nickel hexafluorosilicate (NiSiF₆) (P-31c)
functional: r2SCAN+U
average QTAIM atomic volume of Ni: 8.9 Å3
average QTAIM atomic volume of Si: 2.3 Å3
average QTAIM atomic volume of F: 11.9 Å3

Ta2NbAu2 (I4/mmm)
functional: r²SCAN
orbital-resolved DOS at EF for Ta 5d (eV⁻¹ per Ta atom): 0.84
orbital-resolved DOS at EF for Nb 4d (eV⁻¹ per Nb atom): 0.61
orbital-resolved DOS at EF for Au 5d (eV⁻¹ per Au atom): 0.092